DFT results

| crystal | system | theory | remark | surface deformation energy [eV] | E(adsorbate in adsorbed geometry) − E(relaxed free adsorbate) [eV] | interaction energy between the distorted adsorbate and distorted surface [eV] | nonlocal dispersion component of E_ads [eV] | zero-point energy change upon adsorption (ΔZPE) [eV] | highest harmonic ν̃ of the adsorbate [cm⁻¹] |
|---|---|---|---|---|---|---|---|---|---|
| clean monoclinic HfO2(001) substrate after CHF3 adsorption | molecular adsorption, coverage 0.95 nm⁻² | r²SCAN+rVV10 | the surface is metastable, as it has a lower form; a bond of the surface opens | 0.21 | 0.08 | -1.03 | -0.27 | 0.03 | 3169 |